DFT results

Si2N2O (Cmc21), Sb on Si's site, charge -1 / r2SCAN meta-GGA / Bader effective charge of an individual Si atom at a distance of 3.1 Å from the defect center 3.13 e / Bader effective charge of an individual O atom at a distance of 3.1 Å from the defect center -1.65 e / average partial charge from Bader analysis of 2 silicon atoms 3.3 Å away from the defect center 3.12 e / Bader effective charge of an individual N atom at a distance of 3.4 Å from the defect center -2.31 e / Bader effective charge of an individual Si atom at a distance of 3.5 Å from the defect center 3.12 e / Bader effective charge of an individual N atom at a distance of 3.5 Å from the defect center -2.30 e
the reactant complex of the gas-phase reaction SiCl3(CH2CH2CH3) + Si(NH2)(OSiH3)3 → SiCl2(NH2)(CH2CH2CH3) + SiCl(OSiH3)3, singlet; second reactant: a molecular model of an amino group on oxide; surface modeled: silicon oxynitride / ωB97M-V//ωB97X-D3(BJ) (remark: not checked against measurements) / enthalpy relative to the separated reactants at 298 K -25.2 kJ/mol
cubic Al (Fm-3m, no. 225), Al-site Cr at the (111) ISF / r2SCAN meta-GGA / d_NN(Cr), site closest to fault plane 2.789 angstrom / d_NN(Cr) far from the fault 2.785 angstrom / relaxation volume Ω_rel in the bulk-like region distant from the fault -3.2 Å^3
surface reaction CH3C(C)CH3(ads) + O(ads) → CH3C(C)CH2(ads) + OH(ads) on Mo(110) / rev-vdW-DF2 (remark: this method missed its lab check) / barrier height from the separately adsorbed reactants 1.24 eV
N_O defect in a-In-Zn-O (In/Zn = 1/1), site-averaged value / r2SCAN meta-GGA (remark: a learned potential made the glass; not checked against measurements, and a related check on crystals missed; a single hole may be bound too weakly) / defect correlation energy U_eff 0.28 eV
monoclinic ZrO2 (P21/c, no. 14), (Mg_Zr + H_i) complex, charge -1, C1 symmetry, local vibrational mode: the highest of 2, mainly a stretch of O-H / RPBE at r²SCAN's lattice (remark: rough, as the stretch pulls hard on its neighbours) / ν_harm 3117 cm-1
a regular Zn-O bond near the interface of amorphous HfO2 on amorphous InGaZnO4, 0.4 Å into the amorphous HfO2 from interface 1, total charge 0, reaction: Zn-O + H2O → Zn-OH + H-O / r2SCAN meta-GGA (remark: one path at one site in one model; only H's modes are counted; not checked against measurements) / zero-point energy correction to the forward activation energy, with hydrogen -0.140 eV / ZPE correction to the forward barrier (D) -0.099 eV / ΔE_ZPE,rev (H) -0.122 eV / ΔE_ZPE,rev (D) -0.087 eV / ZPE correction to ΔE_rxn with ordinary hydrogen (protium) -0.017 eV / reaction-energy shift from zero-point motion for ²H -0.012 eV
Si (Fd-3m, no. 227), ordered alloy formed by replacing 1 out of every 32 Si atoms with Sn, neutral Si31Sn supercell, space group I-43m, uniaxial tension along [111], all other stress components relaxed / r2SCAN meta-GGA / dilatation at 15% applied strain in tension 11.6 % / dilatation at 17.5% applied strain in tension 13.6 % / dilatation at 20% applied strain in tension 15.8 % / dilatation at 22.5% applied strain in tension 18.4 %
gas-phase reaction ReBr(CO)5 → Re(CO)5 + Br / CCSD(T)//PBE0-D3(BJ) / bond dissociation energy at 298 K (as an enthalpy) 319.1 kJ/mol
Ca-Ge co-doped wurtzite AlN with 4.17% Ca and 4.17% Ge on the cation sites, single-domain, fully relaxed Al44Ca2Ge2N48 supercell, one special quasi-random structure / r²SCAN+rVV10 (remark: not checked against measurements) / second-order elastic constant C11 379 GPa / second-order elastic constant C12 137 GPa / second-order elastic constant C13 109 GPa / second-order elastic constant C33 359 GPa / second-order elastic constant C44 113 GPa
isolated P⁰–Tc⁰ atom pair, ΔE = E_pair − ΣE_atom, lowest electronic state identified / scalar-relativistic MP2 (remark: not checked against measurements) / pair interaction energy at an interatomic distance of 0.5 Å 1205.1 eV / pair interaction energy at an interatomic distance of 0.6 Å 690.7 eV / pair interaction energy at an interatomic distance of 0.7 Å 423.1 eV / pair interaction energy at an interatomic distance of 0.8 Å 267.1 eV / pair interaction energy at an interatomic distance of 0.9 Å 168.0 eV / pair interaction energy at an interatomic distance of 1 Å 103.2 eV
non-crystalline InGaZnO4, O atom (bonded to 2 In and 1 Ga; 2.97 Å from the defect) at an O vacancy holding two H (charge +2; as one H on metal and a hydroxyl; the missing O was bonded to 2 In and 1 Ga; nearest metals Ga at 1.8 Å, In at 2.1 Å, In at 3.0 Å, Ga at 3.7 Å and Ga at 3.7 Å) / LAK on r²SCAN geometries (remark: such values missed their lab check; a learned potential made the glass) / C_Q(¹⁷O) 4.79 MHz
gaseous OsOF3⁻, singlet, anion of: trifluorooxoosmium / ωB97X-D3(BJ) / charge on the Os atom from Hirshfeld population analysis (HPA) 0.28 e / charge on the O atom from Hirshfeld population analysis (HPA) -0.28 e / minimum Hirshfeld atomic charge q(F) -0.36 e / maximum Hirshfeld atomic charge q_max(F) -0.29 e
atomic F adsorbed on hydroxylated hexagonal La2O3(0001), with 10.0 OH per nm², 0.83 adsorbates per nm² / r²SCAN+rVV10 (remark: not checked against measurements; one of several forms of this termination; the surface is metastable, as it has a lower form) / adsorption energy E_ads (negative = exothermic) -3.49 eV / adsorption energy relative to ½ F2 -2.63 eV
the aqueous cleavage of the Si-N bond of Si(NH2)2F-NHSiH3 (a cluster model of silicon nitride) by F⁻ with NH4⁺, 3 further explicit waters, etchant at 1 mol/L, its parts already together, associative path / r²SCAN-D4/SMD//B3LYP-D4 (remark: this method missed its lab check; the change with temperature is unreliable; probably overstates the barrier, as another protonated group would leave first; ωB97M-V's Si-N barriers are far below those from measured etch rates) / per-bond log10 TST rate (rate in s⁻¹) for 1 M preassociated etchant at T = 80 °C 7.1
O on N's site beside a vacancy of N in free-standing monolayer h-BN / HSE06 hybrid DFT (remark: the conduction band edge is a weakly bound state; such values missed their lab check) / transition level ε(+/0) measured down from the CBM 4.58 eV / transition level ε(0/-) measured down from the CBM 1.22 eV
Mo-doped SnO2 (P42/mnm, 4.17% of Sn sites substituted, 1.1×10²¹ cm⁻³), periodically doped with neutral impurities, r2SCAN cell parameters from before doping, excluding SOC / r2SCAN meta-GGA (remark: the same calculation in HSE06 missed its lab check; dopant states pin the Fermi level, so the carrier count is an estimate) / calculated ΔE_g on doping (host-like band edges) 0.149 eV
clean InP(110), surface In atom (bonded to 3 P, and to Cl of the adsorbate; 0.3 Å below the adsorbate-free surface's top heavy atom) beside reacted HCl (split into Cl (on In) and H (on P)), adsorbate coverage of 0.68 per nm² / r²SCAN+rVV10 (remark: other products may be lower) / min. In-P bond distance 2.56 angstrom / In-P bond length (max) 2.58 angstrom / indium–chlorine bond distance to the adsorbate 2.42 angstrom
otherwise hydrogen-covered, 2×1-reconstructed (001) surface of silicon, reaction SnH3* + H* → SnH2* + H2(g) (elimination from an adsorbed fragment; the group's H leaves with the other site's H) at the two atoms of one dimer (Ge-SnH3 and Ge-H), 2.36 nm² surface cell / r²SCAN+rVV10 / H-H distance at the transition state (a bond that the reaction forms) 0.78 Å / TS bond length of the scissile Sn-H bond 2.39 angstrom / TS bond length of the scissile Ge-H bond 2.62 angstrom
CuAu-I ordered In0.5Ga0.5As, Si_In defect, ordered alloy, lowest-energy configuration for each charge state / DD-r²SCAN (remark: not checked against measurements) / lowest diagonal component of the elastic dipole tensor in its principal axes, for charge state +1 and a Fermi level at the valence band edge (positive if it swells the crystal) -8.3 eV / elastic dipole P_mid (intermediate eigenvalue, positive for outward expansion of the crystal), charge +1, E_F = VBM -4.1 eV / highest principal component of the elastic dipole tensor, P_max (charge state +1, Fermi level at the valence band maximum, positive for expansion of the host) -4.1 eV
the reaction Pt(CH3)(CO)* → Pt(CH3)* + CO* on Si-terminated PtSi(011) (axes b < a < c) / harmonic transition-state theory on rev-vdW-DF2 (remark: this method missed its lab check on barriers) / log10 of the backward rate constant in site⁻¹ s⁻¹ at 300 °C and unit coverages 9.8
amorphous indium gallium zinc oxide with an atomic ratio of In:Ga:Zn = 1:3:2, Ga atom (bonded to 4 O; to 5 O without the defect; 2.32 Å from the defect) at an O vacancy (charge +2; the missing O was bonded to 3 Ga; nearest metals Ga at 2.3 Å, Ga at 2.6 Å, Ga at 2.8 Å, Ga at 2.8 Å and Zn at 2.9 Å) / r2SCAN meta-GGA (remark: such values missed their lab check; a learned potential made the glass) / ⁷¹Ga quadrupolar coupling constant C_Q 21.8 MHz / asymmetry parameter η of the electric field gradient tensor 0.50
Si-terminated NbSi2(10-12) slab with Ti substituted at one Si site 4.1 Å below the surface / BEEF-vdW on rescaled rev-vdW-DF2 geometries (remark: the same calculation in rev-vdW-DF2 missed its lab check on pure metals) / substitutional formation energy E_form (Ti supplied by solid titanium, Si removed to solid silicon) 1.00 eV
ZnO (zinc oxide), (Ag_Zn + S_O) complex, charge state +3 / r2SCAN meta-GGA / Bader effective charge of an individual O atom at a distance of 2.2 Å from the defect center -1.22 e / Bader effective charge of an individual O atom at a distance of 2.3 Å from the defect center -1.24 e / Bader effective charge of an individual O atom at a distance of 2.7 Å from the defect center -1.24 e / Zn QTAIM charge (single atom, 3.0 Å from the defect centre, lower-valued of 2 site types there) 1.18 e / partial charge q from Bader analysis of one Zn atom 3.0 Å away from the defect center, the higher in signed value of 2 types there 1.24 e / Bader effective charge of an individual O atom at a distance of 3.1 Å from the defect center -1.25 e